* Ge dangling bond (backed by three Ge) with added F near the interface of GeO2 on Ge(001) (model 2), 0.0 Å on the germanium side of interface no. 2: HISS (remark: one site in one model; the site was built around H, so may be tight; a lower structure may be missing; not checked against measurements) passivation reaction energy (negative if exothermic) exchanging atoms with F2 molecules (Fermi level at mid-gap of Ge) -3.55 eV, passivation reaction energy (negative if exothermic) from HF, releasing 1/2 H2 (Fermi level at mid-gap of Ge) -0.51 eV
* V_As with 2 F added near the interface of Al₂O₃ on As-terminated In₀.₅Ga₀.₅As(001), 1.1 Å beneath the top (001) surface of In₀.₅Ga₀.₅As, As-terminated, in contact with Al₂O₃, interface 1: HISS (remark: one site in one model; not checked against measurements) passivation reaction energy (negative if exothermic) exchanging atoms with F2 molecules (Fermi level at mid-gap of In0.5Ga0.5As) -9.96 eV, passivation reaction energy (negative if exothermic) from 2 HF, releasing H2 (Fermi level at mid-gap of In0.5Ga0.5As) -3.88 eV
* F-decorated V_O near the interface between Al₂SiO₅ and GaN(0001), N-face (000-1) GaN/a-Al₂SiO₅ interface 2, 1.1 Å into the Al₂SiO₅: HISS (remark: one site in one model; a lower structure may be missing; not checked against measurements) passivation reaction energy (negative if exothermic) exchanging atoms with F2 molecules (Fermi level at mid-gap of GaN) -4.81 eV, passivation reaction energy (negative if exothermic) from HF, releasing 1/2 H2 (Fermi level at mid-gap of GaN) -1.77 eV
* V_O + F near the interface of m-HfO₂(001) on amorphous SiO₂, 5.9 Å from interface 1, on the monoclinic HfO₂ side: HISS (remark: one site in one model; not checked against measurements) passivation reaction energy (negative if exothermic) exchanging atoms with F2 molecules (Fermi level at mid-gap of monoclinic HfO2) -5.69 eV, passivation reaction energy (negative if exothermic) from HF, releasing 1/2 H2 (Fermi level at mid-gap of monoclinic HfO2) -2.65 eV